| Formula | System | Functional | Surface energy σ [J/m^2] | experiment |
|---|---|---|---|---|
| rutile TiO2(110) surface | d_slab = 13.0 Å | SevenNet-l3i5+D3(BJ) (machine-learned potential) | 0.77 | TiO2 (rutile, P42/mnm): mean surface energy = 2.2 J/m² (surface enthalpy) |